- IrO4Y [P21/c]: r2SCAN meta-GGA equilibrium crystal shape (ECS) elongation 1.08, flatness of the equilibrium crystal habit 1.1, fraction of the Wulff shape covered by the predominant {hkl} family 22 %, weighted surface energy γ̄ (Wulff shape) 1.27 J/m2, formation energy at a particle size of 5 nm -1.982 eV atom⁻¹, sphericity (Wulff construction) 0.93
- B2N4NdY [C2]: TASK (remark: 4f levels left out) calculated difference between the minimum direct gap and the fundamental gap with the TASK functional 0.02 eV
- monoclinic double perovskite HfLa2MgO6, (010) surface plane, against: GaAs: band alignment (HSE06, as a correction to r2SCAN) (remark: about 1.1 eV less on a face of like energy) valence-band discontinuity ΔE_v seen by holes from GaAs (HSE06 hybrid functional) 1.70 eV, limiting band-offset barrier for carriers from GaAs at the most stable face (HSE06) 1.70 eV
- monoclinic AsFeO4: r2SCAN+rVV10 G 39 GPa, elastic modulus 102 GPa
- Hf2NiSb2 [I-42d]: r2SCAN+rVV10 G 49 GPa, elastic modulus 129 GPa
- GeSSe [C2/c]: DD-r2SCANH with spin-orbit coupling lowest direct band-to-band transition energy minus band gap in DD-r2SCANH 0.20 eV
- K7Nb8O24 [Pm-3m]: r2SCAN meta-GGA D_calc 4.58 g/cm^3, E_hull (compound itself excluded from the hull) 43 meV atom⁻¹, E_coh 5.93 eV atom⁻¹, DOS at the Fermi level 0.35 per eV per atom
- TiWO2(PO4)2 [P21]: r2SCAN+U cell volume per atom 13.5 A^3/atom
- NiO8Re2 [P-3m1]: r2SCAN+U (remark: the magnetic order is undecided) maximum local magnetic moment 1.73 μ_B, magnetization 0.13 T, E(lowest non-FM order) − E(FM) 0.0 meV per magnetic atom
- α-Al2O3: PBE0 calculated energy gap 8.90 eV [experiment: band gap = 8.8 eV (α (sapphire))]
- AgAlSe4Sn [Imma], (211) surface plane: r2SCAN meta-GGA (remark: may be polar) surface formation energy 0.33 J/m2
- Nb17S4Se3 [P4mm]: r2SCAN+rVV10 D_calc 7.50 g/cm^3, E_hull (compound itself excluded from the hull) 101 meV atom⁻¹, E_coh 6.21 eV atom⁻¹, DOS at the Fermi level 0.61 per eV per atom
- Hf3MnN5Sc [Cm]: r2SCAN meta-GGA E(lowest non-FM order) − E(FM) -47 meV per magnetic atom
- Ta3GeC2 [P63/mmc]: r2SCAN meta-GGA D_calc 13.54 g/cm^3, E_coh 7.68 eV atom⁻¹, DOS at the Fermi level 0.36 per eV per atom
- TiCuSn [P63mc], (10-12) surface, slab: large: BEEF-vdW, on RPBE's structures H adsorption energy (BEEF-vdW) -0.44 eV
- ordered ZnSe0.875S0.125 [F-43m]: HSE06 hybrid DFT calculated energy gap 2.47 eV